crystal	symmetry	functional	result
Ac3Po4	I-43d	DFT-r2SCAN	density ρ 9.35 g/cc; decomposition energy ΔE_d (compound minus competing phases) 10 meV/atom; crystal binding energy relative to isolated atoms 4.30 eV per atom; density of states at the Fermi level 1.00 per eV per atom
Mg₃ZrN	P3m1, trigonal	r2SCAN+rVV10	density ρ 3.23 g/cc; decomposition energy ΔE_d (compound minus competing phases) 85 meV/atom; crystal binding energy relative to isolated atoms 3.97 eV per atom; density of states at the Fermi level 0.25 per eV per atom
CaYOs4	F-43m	DFT-r2SCAN	density ρ 13.76 g/cc; decomposition energy ΔE_d (compound minus competing phases) 86 meV/atom; crystal binding energy relative to isolated atoms 6.52 eV per atom; density of states at the Fermi level 0.96 per eV per atom
Co2Be2P	P-3m1	the learned potential PET-OMATPES, at its own relaxed structure and not DFT's	mean atomic volume of the MLFF-optimized structure 10.41 A^3/atom; MLIP formation energy (MLIP-relaxed structures) -0.139 eV per atom; ΔE_MLIP vs. competing phases (all phases MLIP-relaxed) 269 meV/atom